Computed values

| crystal | space group | system | functional | remark | V/N [A^3/atom] |
|---|---|---|---|---|---|
| CdCoO2 | Pmmm, #47 | - | SevenNet-l3i5 (machine-learned potential) | - | 12 |
| MoO5W | I4mm, #107 | under an applied pressure of 9 GPa | MACE-MPA-0 (machine-learned potential) | doubtful: it relaxed to a cell whose proportions differ from the given one's by over 8% | 16 |